{"formula": "Hf0.5Zr0.5O2 in the polar orthorhombic Pca2_1 structure with Sr replacing 3.12% of the cations and O vacancies on 1.56% (compensating) and 1.56% (uncompensated) of the O sites", "case": "stress-free, one quasi-random Zr16Hf15SrO62 cell", "xc": "r²SCAN+rVV10", "CN_eff(Sr)": 6.5, "average first-shell bond length of Sr [Å]": 2.435, "CN_eff(Hf)": 6.7, "average first-shell bond length of Hf [Å]": 2.127, "CN_eff(Zr)": 6.4, "average first-shell bond length of Zr [Å]": 2.142}
{"formula": "strontium and tantalum co-doped tetragonal-phase Hf0.5Zr0.5O2 (P42/nmc), at 6.25% and 12.5% of cation sites, respectively", "case": "stress-free, one quasi-random Hf13Zr13Ta4Sr2O64 cell", "xc": "r²SCAN+rVV10", "remark": "the tetragonal cell is distorted, and is tetragonal only on average", "CN_eff(Sr)": 7.9, "average first-shell bond length of Sr [Å]": 2.445, "CN_eff(O)": 3.3, "average first-shell bond length of O [Å]": 2.132}